Calculated properties

r²SCAN-D4//ωB97X-D3(BJ) run on reactant complex of the gas-phase ligand exchange NbH3Cp2 + Zn(C2H5)2 → NbH2(C2H5)Cp2 + ZnH(C2H5), S = 0 (remark: not checked against measurements) finished: ΔH_298 with respect to the isolated reactants = -47.2 kJ mol⁻¹
LAK with a full core hole on r²SCAN geometries run on amorphous In-Ga-Zn oxide (In:Ga:Zn = 1:4:1), O atom (of a hydroxyl; neighbours Ga at 1.94 Å (which has 5 O), Ga at 1.95 Å (5 O); H at 0.969 Å; 0.97 Å from the defect) at interstitial H (charge +1; as a hydroxyl; nearest metals Ga at 2.5 Å, Ga at 2.6 Å, Ga at 2.6 Å, Ga at 3.1 Å and Ga at 3.2 Å) (remark: such values missed their lab check; a learned potential made the glass) finished: shift in the O K-edge absorption threshold with respect to the same atom without the defect = 1.23 eV, O K-edge absorption centroid shift relative to the same atom without the defect = 0.61 eV
RPBE//rev-vdW-DF2 run on the reaction Ta(HN(CH3)2)(NH)* → Ta(NH)* + HN(CH3)2* on N-terminated ε-TaN(10-11) finished: reaction barrier measured from the adsorbed reactant = 0.84 eV
r²SCAN on HSE06 geometries run on wurtzite GaN, Pb_{Ga}, charge 0, spin 1/2, about C3v symmetry, nucleus: Ga with 4 N at 1.93 to 1.95 Å, 6.78 Å from the atom with the most spin, mean of 6 alike finished: C_Q(⁶⁹Ga) = 3.80 MHz, Voronoi atomic spin population ρ = 0.001 electrons
DFT-HSE06 run on zincblende GaP, Hᵢ-V_{P}, charge -1, spin 1/2, about Cs symmetry, nucleus: Ga with 1 H at 1.59 Å and 3 P at 2.35 to 2.38 Å, 3.75 Å from the atom with the most spin (remark: the isotropic part lacks core polarization) finished: ⁶⁹Ga isotropic hyperfine coupling = 292 MHz, Ga-69 dipolar hyperfine constant A_dip (A∥ = A_iso + 2A_dip) = 14.0 MHz
DFT-r2SCAN run on beta-Si₃N₄, Tc_{Si}, net spin moment: 0 μB for charge -1, 1 μB for charge -2 (remark: such values missed their lab check) finished: Franck–Condon relaxation energy in charge state -1 after a vertical transition from charge state -2 = 0.90 eV, HR factor, q = -1, starting at the q = -2 geometry = 23, effective harmonic phonon energy of the q = -1 potential energy curve in the -1/-2 configuration coordinate diagram = 32 meV, Franck–Condon relaxation energy in charge state -2 after a vertical transition from charge state -1 = 0.73 eV, HR factor, q = -2, starting at the q = -1 geometry = 20, effective harmonic phonon energy of the q = -2 potential energy curve in the -1/-2 configuration coordinate diagram = 29 meV
LAK on r²SCAN geometries run on melt-quenched amorphous InGaZnO₄ (quench rate 3 K/ps), Zn atom (bonded to 4 O; 3.70 Å from the defect) at an O vacancy holding two H (charge +2; as one H on metal and a hydroxyl; the missing O was bonded to 2 In and 2 Zn; nearest metals In at 2.1 Å, In at 2.1 Å, Zn at 2.2 Å, Zn at 2.5 Å and Ga at 3.4 Å) (remark: such values missed their lab check; a learned potential made the glass) finished: ⁶⁷Zn quadrupolar coupling constant C_Q = -26.1 MHz
r²SCAN+rVV10 run on CoCp(CO)2 adsorbed on bare NiSi(010), in the setting Pnma, whose b is the shortest axis, coverage 0.89 × 10¹⁴ cm⁻², molecular state (remark: not checked against measurements; partly dissociated, with a bond stretched by over 18%; the thin slab distorts; the surface is metastable, as it has a lower form) finished: adsorption energy (negative if bound) = -3.53 eV
DFT-HSE06 run on O vacancy with added 2 H near the interface of SiO2 on the polar faces of 4H-SiC (model 3), 0.8 Å into a-SiO₂ from interface 1 (a-SiO₂ on Si-face (0001) 4H-SiC) (remark: one site in one model) finished: net spin magnetic moment in charge state +2 = 0.00 Bohr magnetons
HSE06//r²SCAN+rVV10 run on initially bare hexagonal La2O3(0001), after adsorbing 5.8 HF per nm², 1.20 nm² cell (remark: a rebuilt layer, which a real surface needn't reach) finished: shift of the vacuum level from the unmodified surface, relative to the potential deep in the slab = -1.53 eV
harmonic transition-state theory on r²SCAN+rVV10//rev-vdW-DF2 run on reaction Ir(Me-amd)(CO)2* → Ir(Me-amd)(CO)* + CO* on Ir(111) precovered with 7.4 Si per nm², 1.61 nm² cell, Me-amd: N,N'-dimethylacetamidinate (remark: the same calculation in rev-vdW-DF2 missed its lab check on clean surfaces' barriers; the barrier may be far too high, as the path may not begin at the reactant's lowest pose; may be too fast, as any rise to the separated fragments isn't counted) finished: log10 of the reactive sticking coefficient at 300 °C = 0.0
DFT-HSE06 run on zircon (ZrSiO₄), La_{Zr}-La_{Zr}, charge -1, spin 1/2, about Cs symmetry, nucleus: La with 8 O at 2.27 to 2.49 Å, part of the defect, 2.39 Å from the atom with the most spin (remark: the isotropic part lacks core polarization) finished: ¹³⁹La A-tensor principal component (smallest in magnitude) = -47.5 MHz, intermediate-magnitude principal value of the HFC tensor A(¹³⁹La) = -51.3 MHz, ¹³⁹La A-tensor principal component (largest in magnitude) = 60.3 MHz
ωB97X-D3(BJ) run on ligand-transfer intermediate in the gas-phase reaction CoCl₂ + Al(C₂H₅)₃ → Co(C₂H₅)Cl + Al(C₂H₅)₂Cl, quartet, with both the old and the new bonds finished: length of the Co–Cl bond that is cleaved in the reaction = 2.41 Å, Mayer bond order of the reaction's scissile Co–Cl bond = 0.47, length of the Al–C bond that is cleaved in the reaction = 2.05 Å, Mayer bond order of the reaction's scissile Al–C bond = 0.72, Co–C separation for the bond created by the reaction = 2.27 Å, Co–C Mayer BO (bond made in the reaction) = 0.41
PBEsol on HSE06 geometries run on HfZrO4 in Pc, W on Hf's site, polar orthorhombic phase, Hf and Zr in alternate (001) planes, charge 0, spin 1, about C1 symmetry, nucleus: Zr with 7 O at 2.04 to 2.26 Å, 3.44 Å from the atom with the most spin finished: Voronoi atomic spin population ρ = 0.010 electrons
HSE06//r²SCAN+rVV10 run on initially bare bixbyite Y2O3(111), after adsorbing 9.3 HCl per nm², 1.94 nm² cell (remark: a rebuilt layer, which a real surface needn't reach) finished: shift of the vacuum level from the unmodified surface, relative to the potential deep in the slab = 1.55 eV
RPBE ΔSCF on r²SCAN+rVV10 geometries run on adsorbate-free Pd(111), surface Pd atom (bonded to 9 Pd, and to O of the adsorbate; 0.1 Å above the adsorbate-free surface's top heavy atom) beside intact adsorbed HCOOH, at a coverage of 0.95/nm² finished: E_B(Pd 3d5/2) (E_F = 0, calibrated to one experimental line) = 335.02 eV, E_B(Pd 3d5/2) − E_B(substrate Pd 3d5/2) = -0.06 eV
transition-state theory on PBEsol with r²SCAN+rVV10's prefactor run on lone Pd ad-atom on Cu(110) (remark: the same calculation in r2SCAN+rVV10 missed its lab check on barriers) finished: single-path hopping rate in the second most favorable direction at 25 °C = 6e-17 s⁻¹, single-path hopping rate in the second most favorable direction at 100 °C = 3.5e-11 s⁻¹, single-path hopping rate in the second most favorable direction at 250 °C = 0.00013 s⁻¹, single-path hopping rate in the second most favorable direction at 400 °C = 0.57 s⁻¹
r²SCAN-D4//ωB97X-D3(BJ) run on the gas-phase dissociative ionization e⁻ + MgCp(SiMe3) → Mg(SiMe3) + Cp⁺ + 2 e⁻ (remark: not checked against measurements) finished: 0 K thermochemical limit for the reaction = 11.67 eV
DD-r²SCAN + one-dimensional multiphonon theory with HSE06 coupling run on c-Si, Cᵢ-Pt_{Si}, net spin moment: 1 μB for charge +1, 0 μB for charge 0, metastable defect configuration for charge +1 (remark: the same atoms are lower as another defect; the spin is unsure; from an extrapolated curve; such values missed their lab check badly, and real capture can be far faster) finished: direct MPE hole capture cross section at 300 K (initial charge 0) = 2.8e-14 cm²
DFT-r2SCAN run on WC in P-6m2, (01-12) surface, WC-type structure, 16.1 Å slab, relaxed in the 1×1 cell, cut between atomic planes 0.41 Å apart, with C outermost on one side and W on the other, on the side cut with W outermost, for the W atom 2.33 Å below the outermost atom (remark: r2SCAN probably overstates the clean faces' magnetism) finished: outward relaxation relative to the bulk-terminated position = -0.01 Å, magnitude of the lateral shift from the unrelaxed bulk position = 0.00 Å, partial charge from Bader analysis = 1.44 e, minimum W-C distance = 2.193 Å, site-resolved magnetic moment = 0.00 Bohr magnetons
optB88-vdW//rev-vdW-DF2 run on reaction TiCpCl3* + SiCl3* → TiCpCl2* + SiCl4* on Si/Ti-terminated C54-TiSi2(131) (axes a < b < c) (remark: this method puts whole depositions too far uphill) finished: ΔE_rxn (species adsorbed separately) = 0.98 eV
DFT-HSE06 run on α-Al2O3 in R-3c, interstitial Ni, net spin 2 μB at charge +2 and 1 μB at charge +1 finished: mass-weighted atomic displacement between the relaxed +2 and +1 charge states = 1.43 amu^½ Å, max. atomic displacement, +2/+1 = 0.16 Å
DFT-PBEsol run on Nb at the (112̄3)[11̄00] symmetric tilt grain boundary of hcp Ru, Γ = 1/0.83 atoms/nm² (remark: only its sign in r2SCAN was checked against measurements) finished: Rice-Wang strengthening energy per solute atom (positive = strengthening, negative = embrittling), solute in its most stable site on either fracture surface = 0.19 eV
r²SCAN+rVV10 on rev-vdW-DF2 geometries run on clean (110) facet of RuO₂, ordered monolayer of the amine C12H27N (R-NH2 → RNH2*, R = dodecyl) (remark: this kind of calculation missed its lab check; r2SCAN+rVV10's magnetism here may be an artefact; at one density or more, not every molecule is bonded to the surface; at one density or more, without spin, though the layer may be magnetic) finished: most favourable monolayer density in terms of energy per molecule (of 2.55, 3.4 and 5.1) = 2.55 molecules/nm²
DFT-r2SCAN run on Zr diffusion along the coincidence interface of Cu(001) with TiN(001), lattices matched 13:9 by surface cells, in-plane rotation 33.7°, TiN lattice strained to fit by 1.5% and 1.5% (remark: this method missed its lab check; an idealized interface) finished: Zr–V pair migration energy along [110] (Cu sites) = 1.76 eV, Zr–V pair migration energy along [1̄10] (Cu sites) = 1.76 eV
DFT (LDA) run on polar orthorhombic (Pca21) HfO2 with Sc on 3.12% of the cation sites and P on 3.12% of the cation sites, stress-free, one quasi-random Hf30ScPO64 cell, single domain, axis 1 the long one and 3 along the polarization as counted from fluorite (remark: not checked against measurements) finished: stiffness matrix element C11 = 386 GPa, stiffness matrix element C22 = 382 GPa, stiffness matrix element C33 = 378 GPa, stiffness matrix element C23 = 137 GPa, stiffness matrix element C13 = 127 GPa, stiffness matrix element C12 = 153 GPa
r²SCAN on r²SCAN+rVV10 geometries run on bare monoclinic ZrO2(-111), F atom (bonded to Xe, and to Zr of the surface) of intact adsorbed XeF2, coverage 0.75 per nm² (remark: at best metastable, as a reacted form is lower) finished: atoms-in-molecules (AIM) charge on F in the ground state = -0.66 e
LAK on r²SCAN geometries run on non-crystalline Ga₂O₃, Ga atom (neighbours O at 1.79, 1.83, 1.86 and 2.03 Å; nearest metal Ga at 3.07 Å; 2.4 Å from the defect) at interstitial H (charge +1; as a hydroxyl; nearest metals Ga at 2.4 Å, Ga at 2.4 Å, Ga at 2.6 Å, Ga at 2.7 Å and Ga at 3.4 Å) (remark: such values missed their lab check; a learned potential made the glass) finished: ⁷¹Ga quadrupole coupling constant (C_Q) = 32.3 MHz, EFG tensor asymmetry = 0.13
r²SCAN+rVV10 run on isolated slab of 6 cation layers cleaved from bulk rutile TiO₂ (P42/mnm) along the (101) plane, 2×1 cell, 1 × (O → 2 Cl) on each face, 50 Å² cell (remark: not checked against measurements; the k-mesh can miss a band edge) finished: ionisation energy (mean of both faces) = 8.14 eV, average electron affinity (EA) of the top and bottom surfaces = 5.78 eV, theoretical band gap (counting any surface states) = 2.4 eV
r²SCAN+rVV10 run on bare (1̄11) surface of monoclinic HfO₂, Cl atom (bonded to Ta; Cl-Ta 2.31 Å; one of 2 alike) of intact adsorbed TaCl5, at a coverage of 0.76/nm² finished: height z (z = 0 at the top heavy atom of the adsorbate-free surface) = 2.3 Å
DFT-HSE06 run on H_O in a-SnZnO (Sn:Zn = 1:1) (remark: a learned potential made the glass; not checked against measurements; only 4 of 12 sites gave a value) finished: standard deviation among sites of the lowest barrier to a single H jump between cations, q = +1 = 0.46 eV
transition-state theory with Eckart tunneling on r²SCAN-D4//ωB97X-D3(BJ) run on the gas-phase protolysis SnClI + HI → SnI2 + HCl (remark: the same calculation in ωB97M-V missed its lab check on rates; overstated, as the saddle lies below the reactants) finished: base-10 logarithm of the limiting high-pressure rate constant k_∞ in cm³ molecule⁻¹ s⁻¹ at 100 °C = -10.3, base-10 logarithm of the limiting high-pressure rate constant k_∞ in cm³ molecule⁻¹ s⁻¹ at 200 °C = -10.9, base-10 logarithm of the limiting high-pressure rate constant k_∞ in cm³ molecule⁻¹ s⁻¹ at 300 °C = -11.3, base-10 logarithm of the limiting high-pressure rate constant k_∞ in cm³ molecule⁻¹ s⁻¹ at 400 °C = -11.6